1. clean Si(001)-2×1, with its top two layers of Ge, neutral Pb atom on Si's site, 2.36 nm² cell: rev-vdW-DF2//r2SCAN+rVV10 (remark: r2SCAN+rVV10 missed its lab check) segregation energy from the ninth to the third atomic layer (between the dimer rows), negative if favourable -0.44 eV, E_seg, 9th → 4th layer, between dimer rows (negative if favorable) -0.21 eV, segregation energy from the ninth to the fourth atomic layer (under a dimer row), negative if favourable -0.08 eV, E_seg(9→6), negative = favourable -0.05 eV